Calculated properties

Q: What does PBEsol give for Ag2In2GaSn3 (space group C222, no. 21) (remark: doubtful: the cell and its end members may not have kept one structure)?
A: The energy of mixing from Ag2In3Sn3 and Ag2Ga3Sn3 in the C222 structure is 6.734 meV/atom.